Formula	System	Functional	Remark	Decimal log of the ratio of uptake rates on oxidized W and on HfO2 at 150 °C	Decimal log of the ratio of uptake rates on oxidized W and on HfO2 at 250 °C	Decimal log of the ratio of uptake rates on oxidized W and on HfO2 at 350 °C
amorphous WO3 surface (4.1 OH nm⁻²) representing the native oxide on W compared with the amorphous HfO2 surface (6.7 OH nm⁻²)	initial uptake of tetrakis(tert-butoxo)hafnium with no inhibitor, precursor gas at 10 Pa	transition-state theory on rev-vdW-DF2//r²SCAN+rVV10 (no better than guessing on published processes)	this method missed its lab check on sticking probabilities; first steps on ideal surfaces, not a film's selectivity; one patch of a glass that a learned potential made; this approach missed its lab check on selectivity; uptake on oxidised W may be too high	0.0	0.0	0.2